Simulation summary

When the (112̄0) surface plane of magnesium zinc oxide MgZn₂O₃ (No. 164) (6.0 Å film) is calculated with r²SCAN+D3(BJ), the E_surf is 2.2 J/m2.

When the (001) surface plane of Au₆AgIn₃ intermetallic (No. 11) (10.1 Å film) is calculated with PBEsol, the E_surf is 0.7 J/m2.

We ran MACE-MPA-0 (machine-learned potential) on the (112̄0) surface plane of YInSn intermetallic (No. 156) (9.1 Å film) and found that its E_surf is 0.5 J/m2.

We ran r2SCAN on the (110) surface of Hf2MoIn (P4/mmm) (7.2 Å film) and found that its E_surf is 2.0 J/m2.

We ran HSE06 on the (010) surface plane of Ga₆P₅Sb (No. 8) (17.6 Å film) and found that its E_surf is 0.9 J/m2.

We ran HISS on the (010) surface plane of PtNi₅Al₆ intermetallic (No. 65) (6.2 Å film) (remark: doubtful: it includes the strain energy of another functional's geometry) and found that its E_surf is 1.9 J/m2.

When the (110) surface plane of TaNbW₂ intermetallic (No. 225) (6.8 Å film) is calculated with r2SCAN, the E_surf is 3.1 J/m2.

We ran HSE12 on the (100) surface plane of strontium beryllium nitride SrBe₂N₂ (No. 140) (11.2 Å film) (remark: doubtful: it includes the strain energy of another functional's geometry) and found that its E_surf is 2.3 J/m2.

We ran r2SCAN on the (110) surface of BiO2 (C2/c) (15.4 Å film) and found that its E_surf is 1.0 J/m2.

When the (010) surface plane of NbRhNi intermetallic (No. 38) (5.4 Å film) is calculated with PBEsol (remark: doubtful: the cell's symmetry or starting geometry may have kept it from a lower structure), the E_surf is 2.9 J/m2.

We ran r2SCAN on the (110) surface plane of magnesium zinc sulfide MgZnS₂ (No. 31) (10.1 Å film) and found that its E_surf is 0.5 J/m2.

When the (110) surface plane of TiNb intermetallic (No. 139) (4.9 Å film) is calculated with HSE06 (remark: doubtful: it includes the strain energy of another functional's geometry), the E_surf is 2.0 J/m2.

We ran r2SCAN on the (10-10) surface of Sc3Pt2 (P-3m1) (3.9 Å film) and found that its E_surf is 1.8 J/m2.

We ran HSE06 on the (100) surface plane of calcium palladium nitride Ca₄Pd₂N (No. 139) (9.3 Å film) (remark: doubtful: it includes the strain energy of another functional's geometry) and found that its E_surf is 0.6 J/m2.

When the (100) surface plane of In₃Ga₂Te₃Se₂ (No. 139) (6.2 Å film) is calculated with PBEsol, the E_surf is 0.4 J/m2.

We ran HSEsol on the (010) surface plane of magnesium silver indium sulfide Mg₂AgInS₄ (No. 8) (10.1 Å film) (remark: doubtful: it includes the strain energy of another functional's geometry) and found that its E_surf is 0.5 J/m2.

When the (110) surface plane of cadmium tin telluride CdSn₄Te₅ (No. 79) (13.9 Å film) is calculated with r2SCAN, the E_surf is 0.2 J/m2.

We ran PBEsol on the (010) surface plane of magnesium cadmium zinc sulfide Mg₂Cd₂ZnS₅ (No. 8) (4.0 Å film) and found that its E_surf is 0.4 J/m2.

When the (101) surface plane of gallium telluride Ga₂Te₅ (No. 87) (15.4 Å film) is calculated with r2SCAN, the E_surf is 0.3 J/m2.

When the (110) surface plane of AgCuAl₃ intermetallic (No. 107) (5.9 Å film) is calculated with PBEsol, the E_surf is 1.3 J/m2.

When the (100) surface of Mg5Se4Te (I-4m2) (4.3 Å film) is calculated with MS0 (remark: doubtful: it includes the strain energy of another functional's geometry), the E_surf is 0.4 J/m2.

When the (001) surface of TaRh2 (Cmcm) (9.7 Å film) is calculated with HISS (remark: doubtful: it includes the strain energy of another functional's geometry), the E_surf is 2.8 J/m2.

We ran r²SCAN+D3(BJ)-ATM on the (100) surface plane of strontium cadmium arsenide Sr₂CdAs₂ (No. 36) (4.4 Å film) and found that its E_surf is 0.9 J/m2.

When the (101̄0) surface plane of Ta₄W₅ intermetallic (No. 164) (15.7 Å film) is calculated with PET-OMAD-S (machine-learned potential), the E_surf is 3.4 J/m2.